DFT results

CaMo2O4 (Fd-3m) by r²SCAN+U -> G-modulus 25 GPa, modulus of elasticity 72 GPa